Calculated properties

PBEsol run on TaIr₅ in #65, (100) surface plane, 5.8 Å thick film finished: density of states within about 0.2 eV of the Fermi level = 1.185 states/eV per atom
r2SCAN run on Ti₃InO in #63, neutral vacant In site (Va_In), 30-atom simulation cell, with respect to the elemental phases finished: formation energy = 2.57 eV
BEEF-vdW run on MgLa₂Sn₈ in #123 finished: density of states within about 0.4 eV of the Fermi level = 0.563 states/eV per atom
r2SCAN run on Sc₄HfAl₂ in #166 finished: volume = 21.4 Å³/atom
r2SCAN run on In₃Ti₂SnO₆ in #12 finished: bulk modulus = 134 GPa
HSE12 run on CuHfNS in #166, (11-20) surface plane, 5.4 Å thick film finished: ionization energy = 5.70 eV
r2SCAN run on spinel MnO₂, (001) surface plane, 6.0 Å thick film (remark: not the ground state) finished: electron affinity = 5.32 eV; vs observed: MnO2 (β, P42/mnm): electron affinity 5.29 eV (pyrolytic, n-type, high vacuum after heat treatment)
EAM (force field) run on W₄Mo₃ in #12, (110) surface plane, 13.0 Å thick film finished: surface energy = 2.73 J/m2
HSE06 run on HfPtAl in #190, Sc replacing Hf (Sc_Hf), 1/12 substitution finished: substitution energy = -0.23 eV
r²SCAN+D3(BJ) run on Bi₂SbSe₃ in #164, neutral vacant Sb site (Va_Sb), 36-atom simulation cell, with respect to the elemental phases finished: formation energy = 2.02 eV
PBEsol run on Tl₂SeBr₆ in #87, neutral Se-on-Br antisite (Se_Br) (site 1 of 2), 36-atom simulation cell, with respect to the elemental phases finished: formation energy = 1.90 eV
vdW-DF3-opt2 run on delafossite ScCuO2 in R-3m, La substituting for Sc, 1 in 13 (remark: doubtful: it includes the strain energy of another functional's geometry) finished: substitution energy = 1.35 eV
HSE06 run on Mn₂ZrCSi in #63, N replacing C (N_C), 1/6 substitution finished: density of states within about 0.4 eV of the Fermi level = 0.379 states/eV per atom, spin polarisation near the Fermi level = 17.30 %, net spin moment of the cell = 27.42 μB, largest spin moment on one atom = 2.530 μB
PET-OMat-S (machine-learned potential) run on ordered Ga₀.₃₇₅Al₀.₆₂₅P₀.₅As₀.₅ in #160, neutral vacant P site (Va_P) (site 3 of 4), 48-atom simulation cell, with respect to the elemental phases finished: formation energy = 3.26 eV
r²SCAN+D3(BJ) run on ordered HfTe₀.₅S₁.₅ in #164 finished: density = 6.432 g/cm³, mean distance to the nearest neighbour = 2.599 Å, lattice constant a = 7.400 Å, lattice constant c = 6.323 Å, mean distance from S to its 3 nearest neighbours = 2.549 Å, mean distance from Te to its 3 nearest neighbours = 2.861 Å
PBEsol run on δ-WN in #187, Ni replacing W (Ni_W), 1/18 substitution finished: substitution energy = -1.04 eV